We ran a collision-limit estimate on CCSD(T)//PBE0-D3(BJ) on the gas-phase reaction NH3 → NH2 + H (remark: not checked against measurements) and found that its log₁₀ of the upper-bound high-pressure-limit rate coefficient in s⁻¹ at 200 °C is -32.4, its log₁₀ of the upper-bound high-pressure-limit rate coefficient in s⁻¹ at 300 °C is -23.8 and its log₁₀ of the upper-bound high-pressure-limit rate coefficient in s⁻¹ at 400 °C is -17.7.
We ran HSE06 on r2SCAN geometries on an In atom (neighbours O at 2.06, 2.11, 2.14, 2.14, 2.41 and 2.52 Å; nearest metal Ga at 2.92 Å; 3.45 Å from the defect) at interstitial H (charge 0; as H on metal; nearest metals Ga at 2.2 Å, Ga at 2.9 Å, In at 3.1 Å, Ga at 3.3 Å and Ga at 3.3 Å) in amorphous InGaO_x (In/Ga = 1/5) (remark: a learned potential made the glass; the structure isn't a minimum in HSE06; this form is never the stable one in HSE06) and found that its s-orbital spin population in the atom's PAW sphere is 0.000 electrons, its on-site p spin magnetisation within the PAW radius is 0.000 electrons and its n_d↑ − n_d↓ in the atom's PAW sphere is 0.000 electrons.
When wurtzite Al0.67Sc0.33N with 8.33% B on the cation sublattice ((0001) film at -2% biaxial strain, one quasi-random Al28Sc16B4N48 cell, single domain) is calculated with PBEsol (remark: the same calculation in r2SCAN+rVV10 missed its lab check), the out-of-plane d33,f of a substrate-clamped film is 8.17 pm/V.
When NiAs-type PtSb (P63/mmc) (r2SCAN structure) is calculated with r2SCAN with spin–orbit coupling, the average Fermi velocity is 8.73 ×10⁵ m/s.
We ran r2SCAN+rVV10 on polar orthorhombic (Pca21) HfO2 ((111) film at -1% biaxial strain) (remark: not checked against measurements) and found that its average clamped static dielectric constant is 20.3, its static relative permittivity ε_r along the film normal at constant strain is 21.1, its mean electronic dielectric constant is 4.74, its static k value along the long a-axis at fixed strain is 18.2, its b-axis static k value at fixed strain is 22.0 and its static dielectric constant along the polar c axis at fixed strain is 20.7.
When the removal of one bromine atom from an isolated CFBr2 molecule to leave CFBr is calculated with CCSD(T)//ωB97X-D3(BJ) (remark: not checked against measurements), the ΔE_diss(0 K) is 1.83 eV.
When an O atom (neighbours Ga at 1.85 Å (which has 4 O), Ga at 1.85 Å (4 O), Zn at 1.89 Å (3 O); 2.84 Å from the defect) at an O vacancy (charge 0; the missing O was bonded to 2 Ga and 1 Zn; nearest metals Ga at 1.5 Å, Ga at 1.8 Å, Zn at 2.7 Å, Ga at 3.4 Å and Zn at 3.5 Å) in a-InGaZnO (In:Ga:Zn = 1:3:2) is calculated with LAK with a full core hole on r2SCAN geometries (remark: such values missed their lab check; a learned potential made the glass), the chemical shift of the O K absorption edge onset vs. the same atom with the defect absent is 0.36 eV and the E_centroid(with defect) − E_centroid(without defect) for the same atom's O K-edge absorption is 0.11 eV.
We ran PBE0-D3(BJ)//ωB97X-D3(BJ) on the gas-phase dissociative electron attachment e⁻ + Al(CF3)2 → Al(CF3)⁻ + CF3 (remark: not checked against measurements) and found that its 0 K thermochemical limit for the reaction is 0.87 eV.
When a Zn atom (bonded to 4 O; 2.51 Å from the defect) at an O vacancy (charge +2; the missing O was bonded to 1 In and 3 Zn; nearest metals Zn at 2.2 Å, In at 2.3 Å, Zn at 2.5 Å, Zn at 2.5 Å and Zn at 3.4 Å) in amorphous In-Ga-Zn oxide (In:Ga:Zn = 3:1:2) is calculated with LAK on r2SCAN geometries (remark: such values missed their lab check; a learned potential made the glass), the ⁶⁷Zn quadrupolar coupling constant C_Q is 36.0 MHz.
We ran r2SCAN+rVV10 on the reaction HfCp(NMe2)3 → Hf(C5H5)(NMe2)2* + NMe2* (HfCp(NMe2)3 = (cyclopentadienyl)tris(dimethylamido)hafnium) at a full inhibitor layer of 3-hexyne (bound by hexyne → C6H9* + ½ H2; 3.4 per nm²) on bare W(110) slab (1.48 nm² cell) (remark: not checked against measurements; from a constrained structure, not a true saddle; the inhibitors move aside, over an unknown barrier) and found that its apparent activation energy relative to the separated reactants is 4.00 eV, its reaction barrier from the adsorbed state is 4.82 eV and its change in transition-state energy due to the inhibitor (inhibited − uninhibited, most favorable site on each) is 6.96 eV.
We ran scalar-relativistic CCSD(T) on the Li–Cr pair (neutral atoms, isolated) (lowest electronic state found, relative to the separate atoms) (remark: not checked against measurements) and found that its potential energy of interaction with the atoms 0.7 Å apart is 68.57 eV, its potential energy of interaction with the atoms 0.8 Å apart is 42.62 eV, its potential energy of interaction with the atoms 0.9 Å apart is 26.68 eV, its potential energy of interaction with the atoms 1 Å apart is 17.19 eV, its potential energy of interaction with the atoms 1.1 Å apart is 11.67 eV and its potential energy of interaction with the atoms 1.2 Å apart is 8.206 eV.
We ran r2SCAN+rVV10 on one He atom on free-standing pristine hexagonal bilayer SiO2 (in its physisorption well) and found that its separation from the middle plane of the host sheet is 3.90 Å, its He Bader charge is -0.01 e, its distance d(He–O) from the guest He to the sheet's closest O is 3.14 Å, its largest sheet-atom displacement is 0.02 Å and its magnetic moment from the integrated net spin density is 0.00 μ_B.
We ran PBEsol on HSE06 geometries on the hydrogen-carbon pair (H_i–C_Si) in beta-Si3N4 (P6_3/m) (charge 0, spin 1/2, about Cs symmetry, nucleus: Si with 4 N at 1.72 to 1.77 Å, 2.79 Å from the atom with the most spin, mean of 2 alike) (remark: this charge is never the stable one) and found that its Voronoi spin population of the atom is 0.014 electrons.
We ran r2SCAN on an O atom (bonded to 2 In, 1 Ga and 1 Zn; 3.99 Å from the defect) at interstitial H (charge +1; as a hydroxyl; nearest metals Zn at 2.5 Å, Zn at 2.6 Å, Zn at 2.6 Å, Zn at 2.9 Å and Zn at 3.0 Å) in a-InGaZnO (In:Ga:Zn = 1:1:2) (remark: such values missed their lab check; a learned potential made the glass; includes a lasting rearrangement of the glass) and found that its C_Q(¹⁷O) is 2.23 MHz and its η (EFG) is 0.20.
When gaseous Sn(tBu)⁻ (anion of: (tert-butyl)tin) is calculated with ωB97M-V//ωB97X-D3(BJ), the spin multiplicity of the ground state is 3.
We ran r2SCAN on an O atom (bonded to 3 Ga at 1.83 to 1.93 Å) in amorphous Ga2O3 (defect-free, quenched sample 1) (remark: such values missed their lab check; a learned potential made the glass) and found that its C_Q(¹⁷O) is 5.71 MHz and its η (EFG) is 0.55.